ωB97M-V/SMD//B3LYP-D4 run on NH3-assisted hydrolysis of the Si–H bond of the silicon cluster model Si(SiH3)2F-H in aqueous solution, associative attack at 1 molar etchant, with 3 more water molecules included explicitly (remark: this method missed its lab check) finished: Gibbs energy of the reactant complex relative to the separated reactants (25 °C) = 20.6 kJ/mol, Gibbs energy of the first transition state relative to the separated reactants (Si-O forms and H transfer, 25 °C) = 26.6 kJ/mol, Gibbs energy of the intermediate relative to the separated reactants (adduct, 25 °C) = 14.4 kJ/mol, Gibbs energy of the second transition state relative to the separated reactants (Si-H breaks and H transfer, 25 °C) = 55.0 kJ/mol, Gibbs energy of the product complex relative to the separated reactants (25 °C) = -62.6 kJ/mol
ωB97M-V/SMD//B3LYP-D4 run on the aqueous oxidation of the In-As bond of In(OH)2(H2O)-AsH2 (a cluster model of InAs) by H2O2, 2 further explicit waters, etchant at 1 mol/L, multistep oxidation (remark: this method missed its lab check; includes the metal's uptake of water; the metal may hold too few waters) finished: Gibbs energy of the reactant complex relative to the separated reactants (25 °C) = -9.6 kJ/mol, Gibbs energy of the first transition state relative to the separated reactants (In-O forms and H transfer, 25 °C) = 30.7 kJ/mol, Gibbs energy of the intermediate relative to the separated reactants (with the bond whole and a new group other than water on the metal, 25 °C) = -6.2 kJ/mol, Gibbs energy of the product complex relative to the separated reactants (25 °C) = -273.5 kJ/mol
LC-ωPBE-D3(BJ)/SMD//B3LYP-D4 run on aqueous reaction Si(NH2)2NH(SiH2NH)3 (ring cluster model of silicon nitride) + OH⁻ with Si–N cleavage at Si(NH2)2-NH, associative attack at 1 molar etchant, with 3 more water molecules included explicitly (remark: this method missed its lab check) finished: Gibbs energy of the reactant complex relative to the separated reactants (25 °C) = 29.4 kJ/mol, Gibbs energy of the first transition state relative to the separated reactants (Si-O forms, 25 °C) = 67.4 kJ/mol, Gibbs energy of the intermediate relative to the separated reactants (adduct, 25 °C) = 30.8 kJ/mol, Gibbs energy of the second transition state relative to the separated reactants (Si-N breaks and H transfer, 25 °C) = 71.5 kJ/mol, Gibbs energy of the product complex relative to the separated reactants (25 °C) = -16.6 kJ/mol
ωB97M-V/SMD//B3LYP-D4 run on water-induced Si–O bond scission in aqueous SiF3-OSi(OH)3 (a molecular model of SiO2), etchant at 1 mol/L, no additional explicit waters, associative path (remark: this method missed its lab check) finished: Gibbs energy of the reactant complex relative to the separated reactants (25 °C) = 5.1 kJ/mol, Gibbs energy of the first transition state relative to the separated reactants (Si-O forms, 25 °C) = 22.1 kJ/mol, Gibbs energy of the first intermediate relative to the separated reactants (adduct, 25 °C) = 18.6 kJ/mol, Gibbs energy of the second transition state relative to the separated reactants (H transfer, 25 °C) = 115.4 kJ/mol, Gibbs energy of the second intermediate relative to the separated reactants (adduct, 25 °C) = 38.3 kJ/mol, Gibbs energy of the third transition state relative to the separated reactants (Si-O breaks, 25 °C) = 39.2 kJ/mol
LC-ωPBE-D3(BJ)/SMD//B3LYP-D4 run on reaction of the HF2⁻ anion with GaF2(H2O)–OGa(OH)2(H2O) (model compound for Ga2O3) that cleaves the Ga–O linkage in water, explicit solvation by 3 further H2O, 1 mol dm⁻³ etchant, mechanism in which the metal first coordinates the new ligand (remark: this method missed its lab check; includes the metal's uptake of water; the metal may hold too few waters; forms with a further bridge, which can be much lower, were left out) finished: Gibbs energy of the reactant complex relative to the separated reactants (25 °C) = -15.1 kJ/mol, Gibbs energy of the first intermediate relative to the separated reactants (with the bond whole and a new group other than water on the metal, 25 °C) = -30.5 kJ/mol
PBE0-D3(BJ)/SMD//B3LYP-D4 run on the aqueous cleavage of the Si-Ge bond of SiH2(GeH3)-GeH3 (a cluster model of SiGe) by F⁻, 1 further explicit water, etchant at 1 mol/L, associative path (remark: this method missed its lab check; with so few waters the separated reactants lie too high, so the etchant seems too reactive) finished: Gibbs energy of the reactant complex relative to the separated reactants (25 °C) = 28.5 kJ/mol, Gibbs energy of the first transition state relative to the separated reactants (Si-F forms, 25 °C) = 33.9 kJ/mol, Gibbs energy of the first intermediate relative to the separated reactants (adduct, 25 °C) = 9.0 kJ/mol, Gibbs energy of the second intermediate relative to the separated reactants (with the bond broken and a new group on the center, 25 °C) = 31.5 kJ/mol, Gibbs energy of the third intermediate relative to the separated reactants (with the bond broken and a new group on the center, 25 °C) = 40.0 kJ/mol, Gibbs energy of the fourth transition state relative to the separated reactants (H transfer, 25 °C) = 48.7 kJ/mol
PBE0-D3(BJ)/SMD//B3LYP-D4 run on reaction of the OH⁻ anion with Ti(OH)3–OTi(OH)3 (model compound for TiO2) that cleaves the Ti–O linkage in water, extra explicit H2O: 4, etchant: 1 mol/L, reaction type: hydrolysis (remark: this method missed its lab check; includes the metal's uptake of water; the metal may hold too few waters; forms with a further bridge, which can be much lower, were left out) finished: Gibbs energy of the reactant complex relative to the separated reactants (25 °C) = -50.6 kJ/mol, Gibbs energy of the transition state relative to the separated reactants (Ti-O breaks, 25 °C) = -6.5 kJ/mol, Gibbs energy of the product complex relative to the separated reactants (25 °C) = -14.6 kJ/mol
ωB97M-V/C-PCM//B3LYP-D4 run on the aqueous oxidation of the Si-Ge bond of Si(OH)3-GeH3 (a cluster model of SiGe) by H2O2 with HCl, 3 further explicit waters, etchant at 1 mol/L, its parts already together, multistep oxidation (remark: this method missed its lab check) finished: Gibbs energy of the reactant complex relative to the separated reactants (25 °C) = 11.8 kJ/mol, Gibbs energy of the first transition state relative to the separated reactants (Si-O forms and 2 H transfers, 25 °C) = 58.7 kJ/mol, Gibbs energy of the intermediate relative to the separated reactants (adduct, 25 °C) = 50.9 kJ/mol, Gibbs energy of the second transition state relative to the separated reactants (Ge-O forms, Si-Ge breaks, O-O breaks and H transfer, 25 °C) = 87.4 kJ/mol, Gibbs energy of the product complex relative to the separated reactants (25 °C) = -465.8 kJ/mol
ωB97M-V/C-PCM//B3LYP-D4 run on reaction of the OH⁻ anion with Si(OH)3–Ge(GeH3)3 (model compound for SiGe) that cleaves the Si–Ge linkage in water, associative attack at 1 molar etchant, with 3 more water molecules included explicitly (remark: this method missed its lab check) finished: Gibbs energy of the reactant complex relative to the separated reactants (25 °C) = -22.1 kJ/mol, Gibbs energy of the first transition state relative to the separated reactants (Si-O forms, 25 °C) = 27.3 kJ/mol, Gibbs energy of the first intermediate relative to the separated reactants (adduct, 25 °C) = -16.3 kJ/mol, Gibbs energy of the second intermediate relative to the separated reactants (with the bond broken and a new group on the center, 25 °C) = -78.5 kJ/mol, Gibbs energy of the third transition state relative to the separated reactants (H transfer, 25 °C) = -40.7 kJ/mol, Gibbs energy of the product complex relative to the separated reactants (25 °C) = -87.0 kJ/mol
ωB97M-V/C-PCM//B3LYP-D4 run on the aqueous cleavage of the Mo-N bond of MoO2(OH)-NHMoO2OH (a cluster model of the oxidised surface of a nitride of Mo) by H2O2 (keeping its O-O bond), 3 further explicit waters, etchant at 1 mol/L, a path on which the metal first binds the new group (remark: this method missed its lab check; includes the metal's uptake of water; the metal may hold too few waters; forms with a further bridge, which can be much lower, were left out) finished: Gibbs energy of the reactant complex relative to the separated reactants (25 °C) = -11.7 kJ/mol, Gibbs energy of the first transition state relative to the separated reactants (Mo-O forms, 25 °C) = -15.6 kJ/mol, Gibbs energy of the first intermediate relative to the separated reactants (with the bond whole and a new group other than water on the metal, 25 °C) = -26.2 kJ/mol, Gibbs energy of the second transition state relative to the separated reactants (H transfer, 25 °C) = -3.5 kJ/mol, Gibbs energy of the second intermediate relative to the separated reactants (with the bond whole and a new group other than water on the metal, 25 °C) = -22.4 kJ/mol, Gibbs energy of the third transition state relative to the separated reactants (Mo-N breaks, 25 °C) = 8.6 kJ/mol
r2SCAN-D4/SMD//B3LYP-D4 run on aqueous cleavage of the Sn-O bond of Sn(CH3)(OH)2-OSn(OH)2CH3 (a cluster model of a tin-oxo resist) by HF with H3O⁺, 1 M pre-complexed etchant, +3 explicit H2O, new metal-ligand bond forms first (remark: this method missed its lab check; includes the metal's uptake of water; the metal may hold too few waters; forms with a further bridge, which can be much lower, were left out) finished: Gibbs energy of the reactant complex relative to the separated reactants (25 °C) = -65.6 kJ/mol, Gibbs energy of the intermediate relative to the separated reactants (with the bond whole and a new group other than water on the metal, 25 °C) = -97.1 kJ/mol, Gibbs energy of the second transition state relative to the separated reactants (Sn-O breaks and H transfer, 25 °C) = -65.4 kJ/mol, Gibbs energy of the product complex relative to the separated reactants (25 °C) = -84.2 kJ/mol
PBE0-D3(BJ)/SMD//B3LYP-D4 run on aqueous-phase hydrolysis of the In-P linkage by H3O⁺ in the In(OH)2(H2O)-PH2 cluster representing InP, extra explicit H2O: 4, etchant: 1 mol/L, reaction type: hydrolysis (remark: this method missed its lab check; includes the metal's uptake of water; the metal may hold too few waters) finished: Gibbs energy of the reactant complex relative to the separated reactants (25 °C) = -47.3 kJ/mol, Gibbs energy of the first transition state relative to the separated reactants (H transfer, 25 °C) = 36.0 kJ/mol, Gibbs energy of the intermediate relative to the separated reactants (with the bond whole and no new group other than water on the metal, 25 °C) = -11.1 kJ/mol, Gibbs energy of the second transition state relative to the separated reactants (In-P breaks, 25 °C) = 5.6 kJ/mol, Gibbs energy of the product complex relative to the separated reactants (25 °C) = -5.9 kJ/mol
r2SCAN-D4/SMD//B3LYP-D4 run on H3O⁺-promoted hydrolysis of the Si–N bond of the Si3N4 model cluster Si(NH2)3-NH2 in water, associative attack at 1 molar etchant, with 4 more water molecules included explicitly (remark: this method missed its lab check) finished: Gibbs energy of the reactant complex relative to the separated reactants (25 °C) = -32.6 kJ/mol, Gibbs energy of the first transition state relative to the separated reactants (Si-O forms, 25 °C) = -13.3 kJ/mol, Gibbs energy of the second intermediate relative to the separated reactants (adduct, 25 °C) = -30.6 kJ/mol, Gibbs energy of the third intermediate relative to the separated reactants (adduct, 25 °C) = -99.8 kJ/mol, Gibbs energy of the fourth intermediate relative to the separated reactants (adduct, 25 °C) = -101.3 kJ/mol, Gibbs energy of the fourth transition state relative to the separated reactants (Si-N breaks, 25 °C) = -59.5 kJ/mol
r2SCAN-D4/SMD//B3LYP-D4 run on B-O bond of B(OH)F-OSi(OH)3 (model cluster of borosilicate glass) cleaved in water by HF with added H3PO4, 3 extra explicit H2O, [preassociated etchant] = 1 M, associative mechanism (remark: this method missed its lab check) finished: Gibbs energy of the reactant complex relative to the separated reactants (25 °C) = 9.9 kJ/mol, Gibbs energy of the first transition state relative to the separated reactants (B-F forms and H transfer, 25 °C) = 24.4 kJ/mol, Gibbs energy of the first intermediate relative to the separated reactants (adduct, 25 °C) = -15.9 kJ/mol, Gibbs energy of the second transition state relative to the separated reactants (2 H transfers, 25 °C) = -1.9 kJ/mol, Gibbs energy of the second intermediate relative to the separated reactants (adduct, 25 °C) = -27.0 kJ/mol, Gibbs energy of the product complex relative to the separated reactants (25 °C) = -22.0 kJ/mol
ωB97M-V/SMD//B3LYP-D4 run on aqueous oxidation of the Si-Ge bond of Si(OH)-Ge at a corner of a ten-atom cage cut from silicon and capped with H, as on a (111) face, with Si elsewhere (a cluster model of SiGe) by peracetic acid, reactants plus 3 explicit H2O, etchant conc. 1 M, multistep oxidative route (remark: this method missed its lab check) finished: Gibbs energy of the reactant complex relative to the separated reactants (25 °C) = 16.5 kJ/mol, Gibbs energy of the first transition state relative to the separated reactants (Si-O forms and H transfer, 25 °C) = 70.8 kJ/mol, Gibbs energy of the intermediate relative to the separated reactants (adduct, 25 °C) = 66.0 kJ/mol, Gibbs energy of the second transition state relative to the separated reactants (Ge-O forms, Si-Ge breaks and O-O breaks, 25 °C) = 88.0 kJ/mol, Gibbs energy of the product complex relative to the separated reactants (25 °C) = -420.5 kJ/mol
ωB97M-V/C-PCM//B3LYP-D4 run on splitting of the silicon–oxygen bond in SiF3-OH by the joint action of H3PO4 and the H3O⁺ cation in water, 3 extra explicit H2O, [preassociated etchant] = 1 M, associative mechanism (remark: this method missed its lab check) finished: Gibbs energy of the reactant complex relative to the separated reactants (25 °C) = 47.7 kJ/mol, Gibbs energy of the first transition state relative to the separated reactants (Si-O forms, 25 °C) = 50.6 kJ/mol, Gibbs energy of the first intermediate relative to the separated reactants (adduct, 25 °C) = 27.2 kJ/mol, Gibbs energy of the second transition state relative to the separated reactants (H transfer, 25 °C) = 63.4 kJ/mol, Gibbs energy of the second intermediate relative to the separated reactants (adduct, 25 °C) = 34.4 kJ/mol, Gibbs energy of the third transition state relative to the separated reactants (Si-O breaks and H transfer, 25 °C) = 75.3 kJ/mol